First-principles data

We ran r2SCAN on ordered Cd0.4Hg0.4Zn0.2Se in Cm, no. 8 (+0.75% equibiaxial strain in (001)) and found that its calculated lowest direct band-gap energy E_dir is 0.373 eV.

When SrGa2P2 in R-3m is calculated with HSE06, the calculated lowest direct band-gap energy E_dir is 0.977 eV.

We ran HSE06 on O6SbTeTl in P312, no. 149 (+1% equibiaxial strain in (0001)) and found that its calculated lowest direct band-gap energy E_dir is 2.895 eV.

When rock-salt CdS in Fm-3m (+2% biaxial strain in the (001) plane) is calculated with SCAN0, the calculated lowest direct band-gap energy E_dir is 3.508 eV. In experiments on unstrained CdS (hexagonal, P63mc), the band gap is 2.42 eV.

We ran HISS on AgNb3O8 in C2/c and found that its calculated lowest direct band-gap energy E_dir is 4.120 eV and its hole conductivity effective mass (directional harmonic mean) is 1.701 m_0.

When CdAs2 in I4122 is calculated with mBJ, the calculated lowest direct band-gap energy E_dir is 1.438 eV.

When ordered Mg0.75Cd0.25Se in P-4m2, no. 115 is calculated with PBE0-1/3, the calculated lowest direct band-gap energy E_dir is 4.134 eV.

We ran DD-r2SCANH on C6N6O3 in P6_3/m, no. 176 (P = 2 GPa) and found that its calculated lowest direct band-gap energy E_dir is 4.595 eV.

When ordered In0.25Ga0.625Al0.125As in P3m1, no. 156 is calculated with HSE06, the calculated lowest direct band-gap energy E_dir is 0.737 eV and the hole conductivity effective mass (directional harmonic mean) is 0.204 m_0.

When AsCaCdCl in R-3m, no. 166 is calculated with r2SCAN, the calculated lowest direct band-gap energy E_dir is 1.545 eV.

When HgPbSe2 in R3m, no. 160 is calculated with HSE06, the calculated lowest direct band-gap energy E_dir is 1.225 eV.

We ran WC on K2MgPbTe4 in I-42m and found that its calculated lowest direct band-gap energy E_dir is 0.354 eV.